{"compound": "VNi2Si2", "space_group": "I4/mmm", "method": "LDA", "net magnetic moment [μB/atom]": 0.0}
{"compound": "WCu6Al5", "space_group": "Cmmm", "method": "GGA-PBEsol", "volume [Å³/atom]": 13}
{"compound": "NbW4Mo", "space_group": "C2/m", "method": "GGA-PBEsol", "bulk modulus [GPa]": 293}
{"compound": "SrRuAl2", "space_group": "Cmcm", "method": "GGA-PBEsol", "lowest optical phonon at the zone centre (negative if imaginary) [cm⁻¹]": 73.67}